We ran PBEsol+DMFT on BaSrCrSnO6 (space group F-43m) (+3% biaxial strain in the (001) plane, other dimensions held) and found that its largest persistent d-electron local moment in the paramagnet is 2.014 μ_B and its maximum instantaneous local moment of a d shell is 2.347 μ_B.